Computed values

Task: estimate the PBEsol result for A15 Nb3Si.
Answer: K_0 196 GPa

Q: What does r2SCAN give for the (010) facet of Mg2ZnSi3N6 in No. 8 (13.8 Å film)?
A: The conduction band minimum below the vacuum level is 3.00 eV.